When H₆LuRh [R-3m, no. 166] is calculated with PET-OMat-S (machine-learned potential), the lowest zone-center optical phonon frequency (negative if imaginary) is -49.51 cm^-1.

When AlO₄Zn₂ [I4/mmm, no. 139] is calculated with SevenNet-l3i5 (machine-learned potential), the lowest zone-center optical phonon frequency (negative if imaginary) is -198.5 cm^-1.